Simulation summary

Crystal & Theory & Remark & Standard deviation across defect sites of the 0/-2 thermodynamic transition level measured from the valence band edge [eV] \\
\hline
interstitial O in amorphous In-Ga-Zn oxide (In:Ga:Zn = 1:3:6) & HISS & a learned potential made the glass; not checked against measurements, and a related check on crystals missed & 0.18 \\
interstitial O in non-crystalline In-Zn oxide of metal ratio In:Zn = 1:1 & r2SCAN & a learned potential made the glass; not checked against measurements, and a related check on crystals missed & 0.14 \\